Simulation summary

compound  space group  functional  result
tetragonal strontium palladium arsenide (SrPd2As2)  I4/mmm  r2SCAN meta-GGA  imaginary part of the dielectric constant due to interband transitions at 3 eV 9.8; imaginary part of the dielectric constant due to interband transitions at 5 eV 5.5
orthorhombic Sc-Rh-Cu-Al compound Sc2RhCuAl4  Amm2  r2SCAN meta-GGA  imaginary part of the dielectric constant due to interband transitions at 3 eV 13; imaginary part of the dielectric constant due to interband transitions at 5 eV 12
monoclinic La-Rh-Sn compound La3Rh4Sn2  C2/m  r2SCAN meta-GGA  imaginary part of the dielectric constant due to interband transitions at 0.5 eV 51; imaginary part of the dielectric constant due to interband transitions at 0.75 eV 44; imaginary part of the dielectric constant due to interband transitions at 1 eV 31; imaginary part of the dielectric constant due to interband transitions at 1.25 eV 24; imaginary part of the dielectric constant due to interband transitions at 1.5 eV 21; imaginary part of the dielectric constant due to interband transitions at 2 eV 17
Pt2AuGa2  P4/mbm  r2SCAN meta-GGA  imaginary part of the dielectric constant due to interband transitions at 0.5 eV 34; imaginary part of the dielectric constant due to interband transitions at 0.75 eV 22; imaginary part of the dielectric constant due to interband transitions at 1 eV 23; imaginary part of the dielectric constant due to interband transitions at 1.25 eV 27; imaginary part of the dielectric constant due to interband transitions at 1.5 eV 24; imaginary part of the dielectric constant due to interband transitions at 2 eV 21
rhombohedral Ca-Zn-Al compound Ca2Zn12Al5  R-3m  r2SCAN meta-GGA  imaginary part of the dielectric constant due to interband transitions at 3 eV 15; imaginary part of the dielectric constant due to interband transitions at 5 eV 3.4
cubic manganese nickel silicide (Mn2NiSi)  F-43m  r2SCAN meta-GGA  imaginary part of the dielectric constant due to interband transitions at 0.5 eV 32; imaginary part of the dielectric constant due to interband transitions at 0.75 eV 30; imaginary part of the dielectric constant due to interband transitions at 1 eV 29; imaginary part of the dielectric constant due to interband transitions at 1.25 eV 27; imaginary part of the dielectric constant due to interband transitions at 1.5 eV 17; imaginary part of the dielectric constant due to interband transitions at 2 eV 13
Rh6SiB2  Immm  r2SCAN meta-GGA  imaginary part of the dielectric constant due to interband transitions at 3 eV 18; imaginary part of the dielectric constant due to interband transitions at 5 eV 7.6
tetragonal Ca-Mg-Ag compound CaMg2Ag2  I4/mmm  r2SCAN meta-GGA  imaginary part of the dielectric constant due to interband transitions at 3 eV 3.3; imaginary part of the dielectric constant due to interband transitions at 5 eV 2.7